Simulation summary

When tetragonal Ta2MnFe (110) in P4/mmm, #123 (4.3-Å-thick slab) is calculated with MACE-MPA-0 (machine-learned potential), the E_surf is 2.28 J m-2.